transition-state theory on ωB97M-V//r2SCAN+rVV10 gives the ligand transfer F* + GaCl3 → Cl* + GaFCl2, which hands Cl to a top Zr atom (originally bonded to 6 F) on β-ZrF4 (-111) surface (1.80 nm² slab cell) (remark: r2SCAN+rVV10 missed its lab check on barriers; a higher saddle may lie on the way; a lower path may exist; the barrier may be largely the molecule's release from another site; the products lie above the transition state) a log10 of the rate per vacant site in s⁻¹ for barrier crossing from the gas phase, 1 Torr and 250 °C of 3.8, a log10 of the rate per vacant site in s⁻¹ for barrier crossing from the gas phase, 1 Torr and 350 °C of 3.2, a lg(k/s⁻¹) at 150 °C, reactant already adsorbed of 4.2, a lg(k/s⁻¹) at 250 °C, reactant already adsorbed of 5.7 and a lg(k/s⁻¹) at 350 °C, reactant already adsorbed of 6.7.

PBEsol on HSE06 geometries predicts that a boron–magnesium defect pair (B_N–Mg_B) in h-BN (P63/mmc, no. 194) (at the measured lattice, charge 0, spin 1/2, about C1 symmetry, nucleus: N with 3 B at 1.45 to 1.47 Å, 2.52 Å from the atom with the most spin) has an isotropic part of the nitrogen-14 hyperfine tensor of -0.28 MHz, a ¹⁴N anisotropic hyperfine constant b (A∥ = a + 2b) of 1.11 MHz and a net unpaired spin inside the atomic Voronoi polyhedron of 0.020 electrons.

BEEF-vdW on rev-vdW-DF2 geometries predicts that an ordered monolayer of the sulfonic acid C4H10O3S (R-SO3H → RSO3* + ½ H2, R = butyl) on pristine Ni(111) (remark: this kind of calculation missed its lab check) has a SAM packing density with the lowest energy per adsorbate (3.21 vs 3.85 vs 4.81) of 3.21 molecules/nm².

HSE06 (relaxed in HSE06) gives oxygen interstitial (O_i) in a-In-Ga-Zn-O with In:Ga:Zn = 1:4:1 (per-site values, averaged) (remark: a learned potential made the glass; not checked against measurements; it may sooner change its charge at some sites; a lower hop is often missed) a lowest single-hop barrier (charge -2, the spare oxide ion moves on) of 0.87 eV.

r2SCAN molecular dynamics predicts that the recoil ejection of Si from the surface of NH2- and NH-bearing amorphous Si3N4 in reconstructed form, with HF added at 3.4 per nm² (kick along the outward normal to the Si atom and not to its ligands, which has 3 Si-N and 1 Si-F bonds to the surface or its ligands and lies 2.02 Å below the highest atom, 1.16 nm² cell at 0 K, one trajectory after a recoil of 19.0 eV) (remark: a learned potential made the glass) has a SiF exit angle relative to the normal as it clears the surface of 28 °, an in-plane translational energy of SiF on leaving the surface of 0.31 eV, an internal (rotational + vibrational) kinetic energy of the ejected SiF as it comes clear of 0.33 eV, a slab kinetic energy as SiF clears the surface of 2.74 eV and a largest slab-atom displacement at the moment the ejected SiF comes clear of 1.49 angstrom.

r2SCAN molecular dynamics predicts that the recoil ejection of Fe from the surface of bare Fe(100) (kick along the outward normal to the Fe atom, which has 9 Fe-Fe bonds to the surface and is outermost, 0.65 nm² cell at 0 K, one trajectory after a recoil of 5.865 eV) has a backward pull on the Fe atom 137.11 fs into the trajectory of 0.34 eV/Å and a backward pull on the Fe atom 170.74 fs into the trajectory of 0.24 eV/Å.

LAK on r2SCAN geometries gives an O atom (bonded to 4 Zn; 2.86 Å from the defect) at interstitial H (charge -1; as H on metal; nearest metals Zn at 1.6 Å, In at 2.6 Å, Zn at 2.7 Å, Ga at 3.1 Å and Zn at 3.1 Å) in amorphous In-Ga-Zn oxide (In:Ga:Zn = 5:1:6) (remark: such values missed their lab check; a learned potential made the glass; usually not the lowest form at this charge; includes a lasting rearrangement of the glass) an oxygen-17 quadrupolar coupling C_Q of 2.87 MHz.

r2SCAN gives an In atom (bonded to 6 O; 2.66 Å from the defect) at interstitial H (charge -1; as a hydroxyl; nearest metals Ga at 2.5 Å, In at 2.7 Å, Ga at 2.9 Å, In at 2.9 Å and Ga at 3.1 Å) in amorphous multicomponent oxide with In, Ga and Zn cations in a mole ratio of 2:3:1 (remark: not checked against measurements; a learned potential made the glass; metals trap two of the electrons, and in HSE06 such forms are almost never as stable as charge +1; without the cell's charged background, about 0.2 eV higher per unit of positive charge; with the core hole its sign may differ) an initial-state In 1s core-level binding energy shift relative to the In average in the defect-free film of -0.17 eV and an In 1s binding energy shift in the initial-state approximation, relative to the same atom without the defect of 0.06 eV.